1. alpha-quartz silica, interstitial Fe, net spin moment: 3 μB for charge -1, 2 μB for charge -2, metastable defect configuration for charge -1: DD-r2SCAN (remark: such values missed their lab check) Eem for electron capture at q = -1 (vertical, if radiative) 0.34 eV, vertical electron photoionization energy of the defect in charge state -2 3.19 eV, vertical luminescence energy for valence-band hole capture, initial defect charge -2 7.39 eV, vertical optical ionization energy, hole to the valence band, initial charge state -1 10.24 eV
2. TiSi2 (titanium disilicide) [Fddd, no. 70], In-on-Si substitution, a < b < c: r2SCAN meta-GGA (remark: not checked against measurements) formation energy above that of the most favorable In site, at the Ti-rich extreme where the formation energy of a native defect falls to zero 0.00 eV, formation energy above that of the most favorable In site, at the Si-rich extreme where the formation energy of a native defect falls to zero 2.15 eV, ΔEf relative to the most stable In site (midpoint chemical potentials) 0.00 eV
3. the reaction Ta((CH3)3CN)(N(CH3)2)(NH)* → Ta((CH3)3CN)(N(CH3)2)* + NH* on N-terminated ε-TaN(10-11): r2SCAN+rVV10//rev-vdW-DF2 (remark: the same calculation in rev-vdW-DF2 missed its lab check) activation barrier relative to the adsorbed reactant 1.10 eV
4. cubic diamond (carbon), substitutional Ga: r2SCAN meta-GGA Bader charge of the Ga atom in charge state 0 1.34 e, Bader charge of the Ga atom in charge state -1 1.33 e